| formula | case | method | remark | result |
|---|---|---|---|---|
| Mg_3 on clean Ta-terminated θ-TaN(0001) | lowest total energy among the structures sampled, no cluster-surface reaction | r2SCAN+rVV10 | this method missed its lab check; the program warned about an electronic state; the slab's magnetism may be an artefact | binding energy per atom against isolated adatoms (positive if bound) -0.14 eV; energy to detach one atom as an isolated adatom -0.17 eV; energy per atom relative to the bulk metal -0.69 eV; binding energy per atom against free atoms (positive if bound) 2.50 eV |
| Nb_4 on α-cristobalite SiO2(101) with 4.9 F/nm² | lowest total energy among the structures sampled, no cluster-surface reaction | rev-vdW-DF2 | the same calculation in r2SCAN+rVV10 missed its lab check; rests on an intact structure that is metastable against reacting with the surface | binding energy per atom against isolated adatoms (positive if bound) 3.78 eV; energy to detach one atom as an isolated adatom 5.02 eV; energy per atom relative to the bulk metal 3.11 eV; energy to split into adsorbed clusters of 2 and 2 atoms 4.86 eV |
| a 4-atom Re cluster on Rh(111) | lowest form found, unreacted with the surface | GGA-PBEsol | the same calculation in r2SCAN+rVV10 missed its lab check | binding energy per atom against isolated adatoms (positive if bound) 1.02 eV; energy to detach one atom as an isolated adatom 1.42 eV; energy per atom relative to the bulk metal 1.68 eV; binding energy per atom against free atoms (positive if bound) 7.11 eV; energy to split into adsorbed clusters of 2 and 2 atoms 2.33 eV |
| Zn 6-atom cluster on the bare (001) face of tetragonal W2N (β-Mo2N-type) | lowest total energy among the structures sampled, no cluster-surface reaction | r2SCAN+rVV10 | this method missed its lab check; the program warned about an electronic state; the slab's magnetism may be an artefact; the surface is metastable, as it has a lower form | binding energy per atom against isolated adatoms (positive if bound) 0.07 eV; energy to detach one atom as an isolated adatom -0.18 eV; energy per atom relative to the bulk metal -0.50 eV; binding energy per atom against free atoms (positive if bound) 2.18 eV; energy to split into adsorbed clusters of 4 and 2 atoms 0.67 eV; energy to split into adsorbed clusters of 3 and 3 atoms 0.72 eV |
| supported Mg_2 cluster on bare RuO2(110) | lowest total energy among the structures sampled, no cluster-surface reaction | RPBE | the same calculation in r2SCAN+rVV10 missed its lab check; the slab's magnetism may be an artefact | binding energy per atom against isolated adatoms (positive if bound) 0.05 eV; energy to detach one atom as an isolated adatom 0.10 eV; energy per atom relative to the bulk metal -1.23 eV; binding energy per atom against free atoms (positive if bound) 2.57 eV |
| adsorbed Re cluster of size n = 2 on Ta(110) | lowest total energy among the structures sampled, no cluster-surface reaction | r2SCAN+rVV10 | this method missed its lab check | binding energy per atom against isolated adatoms (positive if bound) -0.07 eV; energy to detach one atom as an isolated adatom -0.14 eV; energy per atom relative to the bulk metal 1.03 eV; binding energy per atom against free atoms (positive if bound) 6.93 eV |
| 2-atom Co cluster on H-covered Ge(100)-(2×1), each dimer atom bearing one H | most stable isomer identified, with any surface reaction | rev-vdW-DF2 | the same calculation in r2SCAN+rVV10 missed its lab check; an atom lies within the surface; includes the cost of raising sunken adatoms to the surface; it reacts with the surface, and a lower structure may well be missing | binding energy per atom against isolated adatoms (positive if bound) 0.58 eV |
| rhenium cluster (n = 6) on a monolayer WS2 support | lowest total energy among the structures sampled, no cluster-surface reaction | r2SCAN+rVV10 | this method missed its lab check; the intact adatom is only metastable | binding energy per atom against isolated adatoms (positive if bound) 3.51 eV; energy to detach one atom as an isolated adatom 5.06 eV |